First-principles data

Fe3GaTa2 [P63/mmc] / PBE / formation energy: -0.27 eV per atom